{"compound": "beta-Ga2O3", "space_group": "C2/m", "system": "S on O's site, threefold (two octahedral Ga neighbors) O site, charge +2, S relaxed off the site, no free-carrier scattering, 1e20 defects/cm³", "method": "HSE06 (partly with r2SCAN force constants) + T-matrix and Boltzmann transport", "remark": "the same calculation in r2SCAN missed its lab check on dopants that give free carriers; the defect's scattering is probably a little low; the longest shear waves are probably too slow", "average rate of phonon scattering by defects at 1 THz [ns⁻¹]": 0.88}